Calculated properties

Crystal, Space group, Functional, Formation enthalpy [eV atom⁻¹]
TmAlO3, P63/mmc, DFT (PBEsol), -3.4
TlMgCl3, "P63/mmc, hexagonal", r2SCAN+rVV10, -1.8
Pt6P, P4/mmm, DFT (r2SCAN), -0.2
LaRhAs, "I41md, tetragonal", DFT (PBE), -1.1